DFT results

- Ca₃Ga₃TaSi₂O₁₄ (P321): DFT (r2SCAN) gap slope with pressure 34.3 meV/GPa, calculated gap slope with log volume -3.81 eV, hydrostatic bulk modulus 111 GPa